DFT results

The close-packed A-type ledge, whose riser is a square microfacet, on the (111) face (titanium termination) of titanium(III) nitride (Fm-3m) (monolayer-high step from the (223) vicinal, 12.0 Å wide terraces, unreconstructed, second-lowest-energy termination (PBEsol, μ midway between pure-element limits), nitrogen-rich by 0.33 atoms per period vs crystal and terraces, least-coordinated Ti has 3 neighbours) was studied in r²SCAN+rVV10 on rescaled PBEsol geometries (remark: run without spin, though a magnetic state lies lower; such dipoles came out smaller than the few measured ones), where its step dipole moment per repeat unit (positive when it reduces the work function) equals 0.500 D.
Within RPBE on rescaled PBEsol geometries, the [011]-oriented step edge on the (100) face of platinum (Fm-3m) (no reconstruction, monolayer-high, from the (3 -1 1) vicinal surface with 4.2 Å wide terraces) (remark: rough, as it depends on the slab's thickness; such dipoles came out smaller than the few measured ones) is found to have a step dipole moment per repeat unit (positive when it reduces the work function) of 0.040 D.